Simulation summary

Crystal	Case	Functional	Remark	Result
an antiparallel bilayer of GaSe-type AlSe on ZrS2 in AbC BaaB stacking	sites lettered from the bottom, anions in capitals, strained to a common lattice	rev-vdW-DF2	not checked against measurements	computed band gap 0.64 eV
tetragonal P42/nmc Hf₀.₇₅Zr₀.₂₅O₂ with Ti substituting 6.25% of the cations	fully relaxed Hf₂₃Zr₇Ti₂O₆₄ supercell, one special quasi-random structure	LDA	not checked against measurements	computed band gap (counting any defect levels) 3.42 eV
Sr/Zr co-doped rocksalt AlN with 4.17% Sr and 4.17% Zr on the cation sites	fully relaxed Al₄₄Sr₂Zr₂N₄₈ supercell, one special quasi-random structure	HSE06 on r2SCAN+rVV10 geometries	this method missed its lab check	computed band gap (counting any defect levels) 3.72 eV
polar o-ZrO₂ with 6.25% of the cations replaced by Sn	(111) film, 0% epitaxial strain, one Zr₃₀Sn₂O₆₄ SQS supercell	r2SCAN	not checked against measurements	computed band gap (counting any defect levels) 4.21 eV
AbC BcA stacking configuration of parallel bilayer CdI₂	registry given bottom first, anions in caps	optB86b-vdW	not checked against measurements	computed band gap 2.14 eV
w-ZnO with 4.17% Y and 2.08% compensating vacancies on the cation sublattice	fully relaxed Zn₄₅Y₂O₄₈ supercell, one special quasi-random structure	HSE06	this method missed its lab check	computed band gap (counting any defect levels) 2.54 eV
polar orthorhombic (Pca21) Hf0.5Zr0.5O2 with Sc on 12.5% of the cation sites and compensating vacancies on 3.12% of the O sites	clamped to the polar phase's (001) plane at -2% biaxial strain, in its own lowest orientation, one quasi-random Hf14Zr14Sc4O62 cell	HSE06 on r2SCAN+rVV10 geometries	not checked against measurements	computed band gap (counting any defect levels) 5.23 eV
bilayer of BiTeCl (Cl-Bi-Te from the bottom) on BiTeCl (Te-Bi-Cl from the bottom) in AbC BcA stacking	registry given bottom first, anions in caps	LDA	not checked against measurements	computed band gap 1.70 eV
polar orthorhombic (Pca21) Hf0.5Zr0.5O2 with Ho on 12.5% of the cation sites and compensating vacancies on 3.12% of the O sites	stress-free, one quasi-random Hf14Zr14Ho4O62 cell, uniform polarization reversal with oxygen crossing the cation planes, through Pbcm	HSE06 on r2SCAN+rVV10 geometries	4f levels left out	computed band gap (at the transition state) 4.80 eV
monoclinic (P21/c) ZrO2 with Al on 3.12% of the cation sites and V on 3.12% of the cation sites	stress-free, one quasi-random Zr30AlVO64 cell	HSE06	not checked against measurements	computed band gap (counting any defect levels) 3.51 eV
polar orthorhombic (Pca21) ZrO2 with La on 3.12% of the cation sites, Sc on 3.12% of the cation sites and compensating vacancies on 1.56% of the O sites	stress-free, one quasi-random Zr30LaScO63 cell	LDA	not checked against measurements	computed band gap (counting any defect levels) 3.33 eV
wurtzite-structure AlN containing 16.7 at.% magnesium and 16.7 at.% silicon relative to total cations	(0001) film, 0% epitaxial strain, one Al₃₂Mg₈Si₈N₄₈ SQS supercell	r2SCAN	the same calculation in HSE06 missed its lab check	computed band gap (counting any defect levels) 3.49 eV